DFT results

Crystal; Space group; System; Method; Remark; Work function Φ [eV]
(010)-oriented HfNiSi2Ta surface; C2/m, #12; film thickness 5.7 Å; r2SCAN meta-GGA; -; 4.49
(110)-oriented Ru5Si4Ti surface; P4/mmm, #123; film thickness 8.3 Å; r²SCAN+SOC; -; 4.80
(100)-oriented Al4CuRu surface; P4/nbm, #125; film thickness 11.9 Å; v2-sregTM; -; 4.34
VNbO4; I41/a; (001) surface, 12.6 Å film; BEEF-vdW; -; 4.96
BaPdCuGa2; P4/nmm; (110) surface, 4.4 Å film; HSE06 hybrid DFT; doubtful; 2.81
Au3BaGe; -; (100) slab, around 12 Å in thickness, indices relative to the ordered structure's axes, outermost Au exchanged for Cu; DFT (PBEsol); -; 3.37
(001)-oriented Ag6Au5Sn surface; Immm, #71; film thickness 12.3 Å; DFT (PBEsol); -; 4.63
HfSe6TiV; -; neutral selenium-site vacancy (next to 1 Hf and 2 Ti) in a sheet, periodic cell with 27 atoms; DFT (PBEsol); -; 5.15
(11-20)-oriented AuBa2Mg surface; R3m, #160; film thickness 14.2 Å; HISS; -; 2.71
(10-11)-oriented In4PdPt2 surface; R-3m, #166; film thickness 7.2 Å; r2SCAN meta-GGA; -; 4.27
(100)-oriented AsBa2 surface; I4/mmm, #139; film thickness 9.8 Å; HSE06 hybrid DFT; -; 1.97
(100)-oriented Ca2GaIr2 surface; Immm, #71; film thickness 6.0 Å; TM; -; 3.73
(100)-oriented CaGaGePd2 surface; P4/nmm, #129; film thickness 4.2 Å; HSE06 hybrid DFT; -; 3.68
(010)-oriented Ba3Cl2Sn surface; Immm, #71; film thickness 9.9 Å; r2SCAN meta-GGA; -; 2.16
HfNbMnCo; F-43m; (110) surface, 6.5 Å film; r2SCAN meta-GGA; -; 4.25
(110)-oriented IrTaZn2 surface; F-43m, #216; film thickness 13.1 Å; rVV10; doubtful: the cells may differ in a second way, such as a distortion that only some of them made, so their differences needn't come from the stated change; 4.90